{"compound": "B19 WIr", "space_group": "Pmma", "system": "(111) surface", "method": "r²SCAN", "work function [eV]": 4.9}
{"compound": "Ta2Ru4ZnSn", "space_group": "P4/mmm", "system": "(113) surface plane", "method": "r²SCAN", "work function [eV]": 4.3}